Computed values

formula; space group; functional; remark; hole effective mass m_h* harmonically averaged over directions [m_0]
SnSiO4; I-4; PBE; doubtful; 5.001